## zero-bias junction of FE Hf0.5Zr0.5O2(001) (Pca2_1) with Ti-terminated TiN(111) on both sides, 8 cation planes thick, ordered alloy, rock-salt TiN strained to fit the film, abrupt single-domain model, polarization counted from cubic fluorite, with Mo in place of the metal of the electrode's first plane at its top interface, polarized toward the top interface, at the interface that the polarization points toward
r2SCAN+rVV10 results
remark: not checked against measurements
areal density of Zr(film)–Mo(electrode) contacts: 12.6 per nm²
minimum Zr(film)–Mo(electrode) interatomic distance d_min: 2.80 Å
average Zr–Mo contact length (Zr in the film, Mo in the electrode): 3.15 Å